Simulation summary

pristine Ru(0001), reacted SiHCl3 (split into Cl2Si (on Ru), H (on Ru) and Cl (on Ru)), θ = 0.99 nm⁻² by r2SCAN on r2SCAN+rVV10 geometries (remark: other products may be lower) -> work function after adsorption 5.17 eV
clean, distorted cubic TaN(100) surface, intact adsorbed SiH4, θ = 0.65 nm⁻² by r2SCAN on r2SCAN+rVV10 geometries (remark: the thin slab distorts; the surface is metastable, as it has a lower form; at best metastable, as a reacted form is lower) -> work function after adsorption 3.33 eV
pristine Mo(110), reacted HI (split into I (on Mo) and H (on Mo)), θ = 0.89 nm⁻² by r2SCAN on r2SCAN+rVV10 geometries (remark: other products may be lower) -> work function after adsorption 4.40 eV
bare RuAl(110) surface, reacted AlMe2Cl (split into C2H6Al (on Ru) and Cl (on Al and Ru)), θ = 1.00 nm⁻² by r2SCAN on r2SCAN+rVV10 geometries (remark: other products may be lower) -> work function after adsorption 4.53 eV
pristine Ir(111), reacted ZnEt2 (split into C2H5Zn (on Ir) and C2H5 (on Ir)), θ = 0.98 nm⁻² by r2SCAN on r2SCAN+rVV10 geometries (remark: other products may be lower) -> work function after adsorption 5.08 eV
TiN(111) covered by 2/3 ML O + 1/3 ML OH, both on the N sites that continue the bulk lattice, intact adsorbed BCl3, θ = 1.08 nm⁻² by r2SCAN on r2SCAN+rVV10 geometries (remark: an idealized termination) -> work function after adsorption 5.20 eV
bare W(110), intact adsorbed 1,2,4-triazole, coverage 0.88 per nm² by r2SCAN on r2SCAN+rVV10 geometries -> work function after adsorption 4.26 eV
pristine Cu(111), intact adsorbed SiCl2, θ = 1.14 nm⁻² by r2SCAN on r2SCAN+rVV10 geometries (remark: at best metastable, as a reacted form is lower) -> work function after adsorption 5.07 eV
pristine Rh(111), intact adsorbed SOCl2, θ = 1.01 nm⁻² by r2SCAN on r2SCAN+rVV10 geometries (remark: at best metastable, as a reacted form is lower) -> work function after adsorption 5.48 eV
pristine NiSi(010) in the Pnma setting with b as the smallest lattice parameter, intact adsorbed W(CO)6, θ = 0.89 nm⁻² by r2SCAN on r2SCAN+rVV10 geometries (remark: the thin slab distorts; the surface is metastable, as it has a lower form; a bond of the surface opens) -> work function after adsorption 5.15 eV
bare NiAl(110) surface, intact adsorbed SiH3, θ = 1.08 nm⁻² by r2SCAN on r2SCAN+rVV10 geometries -> work function after adsorption 4.71 eV
pristine C54 TiSi2(001), intact adsorbed Pt(MeCp)Me3, θ = 0.64 nm⁻² by r2SCAN on r2SCAN+rVV10 geometries (remark: the thin slab distorts; the surface is metastable, as it has a lower form; partly dissociated, with a bond stretched by over 18%; at best metastable, as a reacted form is lower) -> work function after adsorption 3.64 eV
bare CoSi2(111), ending in a Si-Co-Si trilayer, intact adsorbed HCHO, coverage 0.91 per nm² by r2SCAN on r2SCAN+rVV10 geometries -> work function after adsorption 4.89 eV